adsorbate-free Ru (0001) facet, F atom (in F5W; bonded to W, and to Ru of the surface; F-W 2.04 Å, F-surface Ru 2.27 Å; one of 2 alike) of the adsorbed product of the step WF6 → WF5* + F*, at a coverage of 0.99/nm² by r2SCAN on r2SCAN+rVV10 geometries (remark: the product may have lower forms) => Bader charge of F (ground state) -0.68 e, Bader charge of F (with the core hole, counting its charge) -0.03 e, adsorbate's gain of Bader electrons with the core hole (which overstates the charge transfer) 0.60
clean NiSi(010) (Pnma setting, b the shortest axis), F atom (in CH2F; bonded to C) of reacted CH2F2 (split into CH2F (on Si) and F (on Si)), at a coverage of 0.89/nm² by r2SCAN on r2SCAN+rVV10 geometries (remark: the thin slab distorts; the surface is metastable, as it has a lower form; other products may be lower) => Bader charge of F (ground state) -0.67 e, Bader charge of F (with the core hole, counting its charge) 0.02 e, adsorbate's gain of Bader electrons with the core hole (which overstates the charge transfer) 0.42
amorphous Si3N4 with 4.3 F and 4.3 NH per nm², surface F atom (bonded to Si; 0.9 Å below the surface's top heavy atom; one of 5 alike) by r2SCAN on r2SCAN+rVV10 geometries (remark: one small patch, and a learned potential made the glass; the surface is metastable, as it has a lower form) => Bader charge of F (ground state) -0.85 e, Bader charge of F (with the core hole, counting its charge) -0.03 e, range of the initial-state F 1s shifts over the like atoms (highest less lowest) 0.55 eV
silylated SiO$_2$ (α-cristobalite, (101) face) with 2.4 –OSi(CH₃)₃ and 2.4 residual OH per nm², F atom (in CHF2; bonded to C; one of 2 alike) of reacted CF2 (turned into CHF2 (with H from the slab, on C)), at a coverage of 0.61/nm² by r2SCAN on r2SCAN+rVV10 geometries (remark: one of several forms of this termination; other products may be lower) => Bader charge of F (ground state) -0.68 e, Bader charge of F (with the core hole, counting its charge) 0.06 e, adsorbate's gain of Bader electrons with the core hole (which overstates the charge transfer) 0.33, range of the initial-state F 1s shifts over the like atoms (highest less lowest) 0.19 eV
pristine monoclinic HfO$_2$(-111), F atom (bonded to 3 Hf of the surface) of reacted F2 (split into 2 × F (on Hf)), at a coverage of 0.76/nm² by r2SCAN on r2SCAN+rVV10 geometries (remark: other products may be lower) => Bader charge of F (ground state) -0.77 e, Bader charge of F (with the core hole, counting its charge) -0.01 e, adsorbate's gain of Bader electrons with the core hole (which overstates the charge transfer) 0.24
clean NiAl(110) surface, F atom (bonded to 2 Al of the surface) of reacted CF2 (split into CF (on Al and Ni) and F (on Al)), at a coverage of 1.08/nm² by r2SCAN on r2SCAN+rVV10 geometries (remark: other products may be lower) => Bader charge of F (ground state) -0.94 e, Bader charge of F (with the core hole, counting its charge) -0.17 e, adsorbate's gain of Bader electrons with the core hole (which overstates the charge transfer) 0.24
cubic iridium (space group No. 225), interstitial F at the coherent twin boundary on (111) by r2SCAN => Bader charge of F (on the lowest site in the fault) -0.66 e, distance from F to its nearest atom (on the lowest site in the fault) 2.011 Å, Bader charge of F (far from the fault) -0.66 e, distance from F to its nearest atom (far from the fault) 2.009 Å, relaxation volume (far from the fault) 14.3 Å³
an extra F atom in amorphous Ti42Si8N50, in one cell, at the highest saddle of the easiest endless path, with nearby atoms Ti 1.97, Ti 2.01, N 2.15, N 2.25 Å away by r2SCAN (remark: a learned potential made the glass) => Bader charge of F -0.77 e, rough partial volume of F 11.3 Å³, change in the cell's magnetic moment on adding F 1.53 μB, largest displacement of a host atom (one of N) 0.56 Å
clean TiN(100) surface, F atom (in F5Mo; bonded to Mo, and to Ti of the surface; one of 4 alike) of the adsorbed product of the step MoF6 → MoF5* + F*, at a coverage of 0.86/nm² by r2SCAN on r2SCAN+rVV10 geometries (remark: the program warned about the relaxation's electronic state; may be in another magnetic state; the product may have lower forms; may include a change of magnetic state) => Bader charge of F (with the core hole, counting its charge) -0.02 e, adsorbate's gain of Bader electrons with the core hole (which overstates the charge transfer) 0.60
clean AlN(10-10) surface, F atom (bonded to Al of the surface; F-surface Al 1.67 Å; one of 2 alike) of reacted NF3 (split into N (on N) and 3 × F (on Al)), at a coverage of 1.08/nm² by r2SCAN on r2SCAN+rVV10 geometries (remark: other products may be lower) => Bader charge of F (ground state) -0.86 e, Bader charge of F (with the core hole, counting its charge) -0.01 e, adsorbate's gain of Bader electrons with the core hole (which overstates the charge transfer) 0.15, range of the initial-state F 1s shifts over the like atoms (highest less lowest) 0.42 eV
clean α-Al$_2$O$_3$(0001) surface, F atom (bonded to Al of the surface; one of 2 alike) of reacted SiF2 (split into Si (on O) and 2 × F (on Al)), at a coverage of 0.73/nm² by r2SCAN on r2SCAN+rVV10 geometries (remark: other products may be lower) => Bader charge of F (ground state) -0.86 e, Bader charge of F (with the core hole, counting its charge) 0.00 e, adsorbate's gain of Bader electrons with the core hole (which overstates the charge transfer) 0.14, range of the initial-state F 1s shifts over the like atoms (highest less lowest) 0.09 eV
hexagonal tantalum nitride (space group No. 189), fluorine interstitial (F$_{i}$), energetically preferred site, F with 4 Ta and 6 N neighbors by r2SCAN => Bader charge of F -0.78 e, Bader volume of F 7.1 Å³
transition state for inward diffusion of F at Al$_3$Sc(111) with mixed Al/Sc termination, θ_F = 4.6 nm⁻² (4 atoms/cell), least-bound adatom between its lowest on-surface minimum and its lowest subsurface minimum at depth ≤ 2.15 Å, rest of the adlayer still adsorbed by rev-vdW-DF2 (remark: the saddle leads to a state with another adatom moved) => Bader charge of F -0.89 e
adsorbate-free Mo (110) facet, F atom (in F4W; bonded to W) of the adsorbed product of the step WF5* → WF4* + F* (earlier: WF6 dissociates at its bond to F), at a coverage of 0.89/nm² by r2SCAN on r2SCAN+rVV10 geometries (remark: the product may have lower forms) => Bader charge of F (ground state) -0.62 e, Bader charge of F (with the core hole, counting its charge) 0.01 e, adsorbate's gain of Bader electrons with the core hole (which overstates the charge transfer) 0.80
F–Si(100)(2×1) with one Si–F bond per dimer atom, surface F atom (bonded to Al of the adsorbate; 0.7 Å below the adsorbate-free surface's top heavy atom) beside reacted AlCl3 (split into AlCl2F (with F from the slab, on F) and Cl (on Si)), at a coverage of 0.85/nm² by r2SCAN on r2SCAN+rVV10 geometries (remark: other products may be lower) => Bader charge of F (ground state) -0.87 e, Bader charge of F (with the core hole, counting its charge) -0.05 e
rutile tin dioxide (space group No. 136), fluorine–vacancy defect pair (F$_{O}$–V$_{Sn}$), charge -3, atom: F with 2 Sn at 2.04 to 2.08 Å, part of the defect by r2SCAN => Bader charge of F (ground state) -0.76 e